DFT results

According to r2SCAN, Ag2DyTbO4 in P-3m1 has a mean electron mass of 0.60 m_e.
According to r²SCAN+rVV10, HgTl2GeTe4 in I-42m has a mean electron mass of 0.16 m_e.